First-principles data

| Compound | System | Theory | Remark | Result |
|---|---|---|---|---|
| gaseous BMe3(PMe3) | - | PBE0-D3(BJ) | - | distance from the central B to the ligand C atom 1.625 angstrom; distance from the central B to the ligand P atom 1.961 angstrom; IAO net atomic charge on the central boron atom -0.06 e; Q_Bader of the central B 1.80 e |
| transition state for gas-phase ligand exchange between In(CH₃)₃ and BCl₃ to give In(CH₃)₂Cl and BCl₂CH₃ | S = 0 pathway | ωB97X-D3(BJ) | - | incipient B–C bond distance 2.44 angstrom; Mayer bond index for the forming B-C bond 0.28 |
| transition state for gas-phase ligand exchange between B(CH₃)₃ and Zn(C₂H₅)₂ to give B(CH₂CH₃)(CH₃)₂ and Zn(C₂H₅)(CH₃) | step 1 of the 2-step singlet mechanism | ωB97X-D3(BJ) | - | B-C bond length (bond that breaks during the reaction) 1.63 angstrom; MBO(B–C) for the bond broken during the reaction 1.13; Zn-C bond length (bond that breaks during the reaction) 2.03 angstrom; MBO(Zn–C) for the bond broken during the reaction 0.75; B-C internuclear distance for the bond formed in going from reactants to products 2.23 angstrom; boron-carbon bond order from Mayer analysis for the bond that the reaction forms 0.32 |
| transition state for gas-phase ligand exchange between B(CH₃)₃ and SiH₂Cl₂ to give BCl(CH₃)₂ and SiH₂ClCH₃ | S = 0 pathway | ωB97X-D3(BJ) | - | breaking B–C bond length 1.72 angstrom; Mayer bond order of the scissile boron–carbon bond 0.82; breaking Si–Cl bond length 2.33 angstrom; Mayer bond order of the scissile silicon–chlorine bond 0.59; incipient B–Cl bond distance 2.02 angstrom; Mayer bond index for the forming B-Cl bond 0.73 |
| gaseous BMe(AsH3) | name: (arsine)(methyl)boron | ωB97X-D3(BJ) | a ground state's spin is unsure | interatomic distance d(B-C) 1.548 angstrom; interatomic distance d(B-As) 2.710 angstrom; angle between the B–As and B–C bonds 109 deg |
| gaseous BMe(NH2)2⁺ | doublet, cation of: diamino(methyl)borane | ωB97X-D3(BJ) | - | interatomic distance d(B-C) 1.555 angstrom; centre-to-ligand B–N distance 1.439 angstrom; angle between the B–C and B–N bonds 124 deg; N–B–N angle 111 deg |
| gaseous BMe2(StBu)⁺ | doublet, cation of: (tert-butanethiolato)dimethylborane | ωB97X-D3(BJ) | - | centre-to-ligand B–C distance 1.553 angstrom; interatomic distance d(B-S) 1.894 angstrom; C–B–C angle 128 deg; smallest angle between B–C and B–S bonds at the same B atom 115 deg; widest C–B–S angle 117 deg |
| gaseous BMeF2 | - | PBE0-D3(BJ) | - | distance from the central B to the ligand C atom 1.554 angstrom; distance from the central B to the ligand F atom 1.323 angstrom; IAO net atomic charge on the central boron atom 0.85 e; Q_Bader of the central B 2.31 e |
| intermediate in the gas-phase ligand-exchange reaction B(CH₃)₃ + AlH₃ → BH(CH₃)₂ + AlH₂(CH₃) | singlet, both breaking and forming bonds present | ωB97X-D3(BJ) | - | B-C bond length (bond that breaks during the reaction) 1.73 angstrom; MBO(B–C) for the bond broken during the reaction 0.80; Al-H bond length (bond that breaks during the reaction) 1.69 angstrom; MBO(Al–H) for the bond broken during the reaction 0.49; B-H internuclear distance for the bond formed in going from reactants to products 1.33 angstrom; boron-hydrogen bond order from Mayer analysis for the bond that the reaction forms 0.44 |
| transition state for gas-phase ligand exchange between B(CH₃)₃ and Si₂H₆ to give BH(CH₃)₂ and CH₃SiH₂SiH₃ | S = 0 pathway | ωB97X-D3(BJ) | - | breaking B–C bond length 1.79 angstrom; Mayer bond order of the scissile boron–carbon bond 0.69; breaking Si–H bond length 1.73 angstrom; Mayer bond order of the scissile silicon–hydrogen bond 0.37; incipient B–H bond distance 1.25 angstrom; Mayer bond index for the forming B-H bond 0.55 |
| gaseous [BMe2(OAc)]2 | - | PBE0-D3(BJ) | - | distance from the central B to the ligand C atom 1.595 angstrom; shortest B–O bond distance between the central atom and a ligand 1.544 angstrom; r_max(B–O), central atom to ligand 1.559 angstrom; IAO net atomic charge on the central boron atom 0.40 e; Q_Bader of the central B 2.12 e; central atom–central atom distance 3.512 angstrom |
| gaseous BMe2(OH) | name: hydroxydimethylborane | ωB97X-D3(BJ) | - | centre-to-ligand B–C distance 1.576 angstrom; interatomic distance d(B-O) 1.370 angstrom; C–B–C angle 122 deg; smallest angle between B–C and B–O bonds at the same B atom 117 deg; widest C–B–O angle 121 deg |